We ran r²SCAN on Ba2La2Sc2HfRu2As2O8 in I4/mmm and found that its cell volume per atom is 15.6 A^3/atom.